Simulation summary

When NiPd3AlSi3 in R3 is calculated with r2SCAN, the bulk modulus K is 175 GPa.

We ran r2SCAN on Ca5Pd2 in C2/c and found that its enthalpy of formation is -0.5 eV per atom.

We ran HSE06 on In2(CN2)3 in R-3c and found that its enthalpy of formation is 0.1 eV per atom.

When the (210) surface of Ta6NiOs in Pm-3 (no spin) is calculated with r2SCAN, the E_surf is 3.1 J/m2.

We ran r2SCAN+rVV10 on In4Sb3P in Pmm2 and found that its crystal density is 5.51 g cm⁻³, its E_compound − E_competing phases is 27 meV atom⁻¹, its cohesive energy is 3.01 eV per atom and its DOS at E_F is 0.00 per eV per atom.

When hydrogen in an interstitial position in Pd3PtAs8 in P2_1 is calculated with r2SCAN+rVV10, the H binding energy (one added atom) is -0.93 eV, the relaxation volume of one H interstitial is 7.3 Å³ and the change in the cell's net magnetic moment due to a single hydrogen interstitial is 0.00 Bohr magnetons.

When Hg2Cd2TeSe3 in C2 (temperature: 300) is calculated with r2SCAN+rVV10, the lattice thermal conductivity along the c axis at 300 K (BTE, r2SCAN) is 0.43 W m⁻¹ K⁻¹.

When the (10-12) surface of SrCuGe in P63/mmc is calculated with PET-MAD, on structures that it relaxed and DFT didn't (remark: on (10−12), nearest to Ge and Sr), the dissociative adsorption barrier of gas-phase NH3 (MLIP, on MLIP-relaxed structures) is 0.37 eV, the NH3 dissociation barrier from the adsorbed state, with energies and relaxed structures from a machine-learned interatomic potential is 1.04 eV and the NH3 dissociation TS energy from a machine-learning potential on structures it optimized is 0.37 eV.

We ran r2SCAN on the (101) MgIr3Ge2 surface in Pnma and found that its E_surf is 1.6 J/m2.

We ran r2SCAN on CsLaIr4Si4 in P4/nmm and found that its volume is 21 Å^3/atom.

We ran HSE06+D3 on InSBr in R3m and found that its static dielectric constant is 12.

We ran r2SCAN+rVV10 on the (0001) PtTe surface in R-3m and found that its E_surf is 0.3 J/m2.